Simulation summary

Q: What does r2SCAN with hybrid band edges give for Ti0.9Hf0.1O2 on top of 4H-SiC (remark: a learned potential made the glass)?
A: The VBO (4H-SiC − Ti0.9Hf0.1O2) is 1.93 eV.

Task: estimate the r2SCAN+rVV10 with HSE06 band edges result for a film of BN(100) [F-43m] on PdSe2(001) [Pbca].
Answer: VBO (BN − PdSe2) -0.897 eV

Task: estimate the r2SCAN+rVV10 result for I41/amd Sn(110) on R-3m PdCoO2(01-12), fit 2.
Answer: ideal work of separation (W_sep) 1.53 J m⁻², minimum distance across the interface d_min 2.13 Å and work function of Sn minus that of PdCoO2 -0.506 eV

Q: What does r2SCAN+rVV10 with HSE06 band edges give for 1L-Mo0.75W0.25Se2/1L-GaTe (remark: this method failed a lab check: barrier for holes)?
A: The VBO (GaTe − Mo0.75W0.25Se2) is -0.130 eV.

Q: What does r2SCAN+rVV10 with HSE06 band edges give for Pd(111) on TiO2(101) (anatase structure)?
A: The n-type barrier height is 0.454 eV.
When Pd on TiO2 is measured, the Schottky barrier for electrons is 0.67 eV (initial value in air, before hydrogen exposure).

Task: estimate the r2SCAN result for HfMnFe4 (space group F-43m).
Answer: shear elastic modulus 78 GPa and Young's modulus E 197 GPa

Task: estimate the r2SCAN+rVV10 result for a CdSe(11-20) [P63mc]/Rb2TeCl6(100) [Fm-3m] junction, coincidence cell 2.
Answer: ideal work of separation (W_sep) 0.238 J m⁻², minimum distance across the interface d_min 2.72 Å and interface dipole potential step ΔV 1.42 eV

Task: estimate the r2SCAN+rVV10 with HSE06 band edges result for a film of CsICl2(10-11) [R-3m] on BaBiO3(111) [C2/m], coincidence cell 3.
Answer: VBO (CsICl2 − BaBiO3) -1.34 eV and CBO (CsICl2 − BaBiO3) 1.28 eV

Task: estimate the r2SCAN+rVV10 with HSE06 band edges result for ML Bi2Te3 in contact with ZrN(100) (remark: this method failed a lab check: a barrier's change between two contacts, against spectra).
Answer: p-type barrier height 1.71 eV

Q: What does r2SCAN+rVV10 give for a WB2(0001) [P63/mmc]/Ti3O(0001) [P-31c] junction?
A: The ideal work of separation (W_sep) is 7.65 J m⁻², the minimum distance across the interface d_min is 2.32 Å and the work function of WB2 minus that of Ti3O is 1.76 eV.

Task: estimate the r2SCAN+rVV10 with HSE06 band edges result for a film of BaZrO3(110) [Pm-3m] on CdSnAs2(100) [I-42d], coincidence cell 3.
Answer: VBO (BaZrO3 − CdSnAs2) -3.10 eV and CBO (BaZrO3 − CdSnAs2) 1.39 eV

Task: estimate the r2SCAN+rVV10 with HSE06 band edges result for a film of KAs(001) [P212121] on NaLuS2(0001) [R-3m].
Answer: VBO (KAs − NaLuS2) 1.82 eV and CBO (KAs − NaLuS2) -0.0781 eV